First-principles data

Crystal & Space group & Case & Theory & Remark & Result \\
\hline
trigonal PbSbAsO$_{6}$ (11$\bar{2}$0) surface & No. 149 & 10.3 Å slab & DFT-LDA & - & electron affinity 5.1 eV \\
trigonal ordered In$_{0.5}$Ga$_{0.5}$As$_{0.5}$Sb$_{0.5}$ (11$\bar{2}$0) surface & No. 156 & 8.7 Å slab & DFT (PBE) & - & electron affinity 4.0 eV \\
orthorhombic ordered MnCoAl$_{1.5}$In$_{0.5}$ & No. 69 & - & DFT-LDA & doubtful & net magnetic moment μ 0.4 μB per atom \\
rocksalt TiC & - & B dopant on a C site, 1 out of 16 & AM05 & - & density of electronic states g(E) within roughly 0.4 eV on either side of the Fermi level 0.174 states/eV per atom \\